- Ti₂WHfC₄ (space group Pmmm, no. 47): optPBE-vdW energy of formation -0.77 eV per atom